First-principles data

* Th2MnAl4 [No. 63]: r2SCAN largest atomic magnetic moment 3.78 μB, magnetization 0.00 T, spin polarization ratio at the Fermi energy (absolute value) 0.0 %, magnetic energy difference ΔE = E_other − E_FM (lowest-energy other order) -112 meV per magnetic atom
* Mn7CrO12 [No. 15]: r2SCAN+U largest atomic magnetic moment 3.44 μB, magnetization 1.72 T, magnetic energy difference ΔE = E_other − E_FM (lowest-energy other order) 6 meV per magnetic atom
* FeCrRh2O6 [No. 146]: r2SCAN+U largest atomic magnetic moment 3.90 μB, magnetic energy difference ΔE = E_other − E_FM (lowest-energy other order) -44 meV per magnetic atom
* CdI2-type titanium dichloride [No. 164]: r2SCAN largest atomic magnetic moment 1.43 μB, magnetization 0.00 T
* Mn2Pd [No. 62]: r2SCAN largest atomic magnetic moment 4.00 μB, magnetization 0.05 T, spin polarization ratio at the Fermi energy (absolute value) 13 %, magnetic energy difference ΔE = E_other − E_FM (lowest-energy other order) -158 meV per magnetic atom
* NaFe2Zn2As3 [No. 13]: r2SCAN largest atomic magnetic moment 3.03 μB, magnetization 0.00 T, spin polarization ratio at the Fermi energy (absolute value) 0.0 %, magnetic energy difference ΔE = E_other − E_FM (lowest-energy other order) -144 meV per magnetic atom
* Cs4Ag3F8 [No. 139]: PBE largest atomic magnetic moment 0.39 μB, magnetization 0.00 T, magnetic energy difference ΔE = E_other − E_FM (lowest-energy other order) -9 meV per magnetic atom
* V2F5 [C2/c]: r2SCAN+rVV10 largest atomic magnetic moment 2.08 μB, magnetization 0.68 T, magnetic energy difference ΔE = E_other − E_FM (lowest-energy other order) 4 meV per magnetic atom
* CrOBr [Pmmn]: r2SCAN+rVV10 (remark: the magnetic order is undecided) largest atomic magnetic moment 2.44 μB, magnetization 0.67 T, magnetic energy difference ΔE = E_other − E_FM (lowest-energy other order) 0.0 meV per magnetic atom
* iron(III) fluoride [No. 155]: r2SCAN largest atomic magnetic moment 3.98 μB, magnetization 0.00 T, magnetic energy difference ΔE = E_other − E_FM (lowest-energy other order) -92 meV per magnetic atom; vs expt.: FeF3 (R-3c): saturation magnetisation 0.00402 T (300 K, weak ferromagnetic moment); FeF3 (pyrochlore, Fd-3m): ordered moment 3.32 μB (for Fe, neutron diffraction)
* rubidium copper trifluoride [No. 140]: r2SCAN+rVV10 largest atomic magnetic moment 0.72 μB, magnetization 0.00 T, magnetic energy difference ΔE = E_other − E_FM (lowest-energy other order) -56 meV per magnetic atom
* K2NiO3 [No. 15]: r2SCAN+U largest atomic magnetic moment 1.22 μB, magnetization 0.00 T, magnetic energy difference ΔE = E_other − E_FM (lowest-energy other order) -37 meV per magnetic atom
* Rb2MoRu3As4 [C222]: r2SCAN largest atomic magnetic moment 0.65 μB, magnetization 0.08 T, spin polarization ratio at the Fermi energy (absolute value) 5 %, magnetic energy difference ΔE = E_other − E_FM (lowest-energy other order) 1 meV per magnetic atom
* Tl2CuCoCl6 [I4/m]: r2SCAN+U+rVV10 (remark: the magnetic order is undecided) largest atomic magnetic moment 2.58 μB, magnetization 0.10 T, magnetic energy difference ΔE = E_other − E_FM (lowest-energy other order) 0.0 meV per magnetic atom
* BaCuFeS3 [No. 40]: r2SCAN largest atomic magnetic moment 3.03 μB, magnetization 0.00 T, magnetic energy difference ΔE = E_other − E_FM (lowest-energy other order) -357 meV per magnetic atom
* AgNiF3 [No. 65]: r2SCAN+U largest atomic magnetic moment 1.74 μB, magnetization 0.00 T, magnetic energy difference ΔE = E_other − E_FM (lowest-energy other order) -13 meV per magnetic atom
* NaSr2RhO6 [No. 4]: r2SCAN largest atomic magnetic moment 1.18 μB, magnetization 0.00 T, magnetic energy difference ΔE = E_other − E_FM (lowest-energy other order) -23.4 meV per magnetic atom
* Mo6ReMn [No. 139]: r2SCAN largest atomic magnetic moment 3.25 μB, magnetization 0.21 T, spin polarization ratio at the Fermi energy (absolute value) 10 %, magnetic energy difference ΔE = E_other − E_FM (lowest-energy other order) 118.1 meV per magnetic atom
* Ti2Si [Fm-3m]: PBE largest atomic magnetic moment 0.15 μB, magnetization 0.09 T, spin polarization ratio at the Fermi energy (absolute value) 8 %
* Cs2WF6 [No. 164]: r2SCAN+U (remark: the magnetic order is undecided) largest atomic magnetic moment 0.95 μB, magnetization 0.14 T, magnetic energy difference ΔE = E_other − E_FM (lowest-energy other order) 0.0 meV per magnetic atom
* Mg3Mn2Cr2Se7 [No. 71]: r2SCAN+rVV10 largest atomic magnetic moment 4.39 μB, magnetization 0.00 T, spin polarization ratio at the Fermi energy (absolute value) 0.0 %, magnetic energy difference ΔE = E_other − E_FM (lowest-energy other order) -33.2 meV per magnetic atom
* Ag5Fe3Ga2S10 [No. 6]: r2SCAN largest atomic magnetic moment 3.45 μB, magnetization 0.00 T, magnetic energy difference ΔE = E_other − E_FM (lowest-energy other order) -378 meV per magnetic atom
* FeCl3·2H2O [C2/m]: r2SCAN+rVV10 largest atomic magnetic moment 3.83 μB, magnetization 0.00 T, magnetic energy difference ΔE = E_other − E_FM (lowest-energy other order) -139 meV per magnetic atom
* CrMnGaC [P63mc]: r2SCAN largest atomic magnetic moment 2.76 μB, magnetization 0.00 T, spin polarization ratio at the Fermi energy (absolute value) 0.0 %, magnetic energy difference ΔE = E_other − E_FM (lowest-energy other order) -5 meV per magnetic atom
* Fe7Co8Sb [No. 221]: r2SCAN largest atomic magnetic moment 3.16 μB, magnetization 2.16 T, spin polarization ratio at the Fermi energy (absolute value) 20 %, magnetic energy difference ΔE = E_other − E_FM (lowest-energy other order) 143 meV per magnetic atom
* ZrTi2Cr3Ge3 [Amm2]: r2SCAN largest atomic magnetic moment 2.55 μB, magnetization 0.46 T, spin polarization ratio at the Fermi energy (absolute value) 5 %, magnetic energy difference ΔE = E_other − E_FM (lowest-energy other order) 128 meV per magnetic atom
* Sr3LaCrTc3O12 [P1]: r2SCAN largest atomic magnetic moment 2.27 μB, magnetization 0.00 T, magnetic energy difference ΔE = E_other − E_FM (lowest-energy other order) -253 meV per magnetic atom
* La6PdI10 [No. 139]: r2SCAN+rVV10 largest atomic magnetic moment 0.09 μB, magnetization 0.00 T, spin polarization ratio at the Fermi energy (absolute value) 7 %
* LiEuF3 [No. 221]: r2SCAN largest atomic magnetic moment 6.86 μB, magnetization 1.46 T, magnetic energy difference ΔE = E_other − E_FM (lowest-energy other order) 4 meV per magnetic atom
* Ni(OH)Cl [No. 160]: PBE largest atomic magnetic moment 1.50 μB, magnetization 0.00 T, magnetic energy difference ΔE = E_other − E_FM (lowest-energy other order) -9 meV per magnetic atom
* Co3O5 [No. 2]: r2SCAN+rVV10 largest atomic magnetic moment 0.26 μB, magnetization 0.00 T, magnetic energy difference ΔE = E_other − E_FM (lowest-energy other order) -9 meV per magnetic atom
* LuCuFeO4 [No. 8]: r2SCAN+U largest atomic magnetic moment 3.83 μB, magnetization 0.00 T